Crystal & Symmetry & System & Method & Theoretical band gap [eV] \\
\hline
RbKCa$_2$Sb$_2$ & #99 & - & HSE & 2.11 \\
V3B4 & Immm & - & TM & 0.00 \\
Zr4Ti4CuAg3 & Cm & - & GGA-PBEsol & 0.00 \\
NiAuIn$_4$ & #123 & (101) surface plane, 14.6 Å thin film & HSE & 0.00 \\
CaPtGa$_2$ & - & thin film exposing the (010) face, ~10 Å thick, outermost Ca replaced by Eu & HSE & 0.00 \\
Ta$_8$Mo & #139 & (100) surface plane, 14.7 Å thin film & HSE & 0.00 \\
BaAg2Sn2 & Fmmm & - & HSE & 0.00 \\
Nb$_3$Pd$_2$ & #139 & - & HSE & 0.00 \\
Zr$_5$Al & #189 & - & r²SCAN & 0.00 \\
RuAsSe & #14 & (110) surface plane, 8.2 Å thin film & HISS & 0.94 \\
PrB$_4$ (praseodymium tetraboride) & #127 & - & GGA-PBEsol & 0.00 \\
ZrSn2S2Se4 & Cm & sheet, 1 layer & HLE17 & 0.77 \\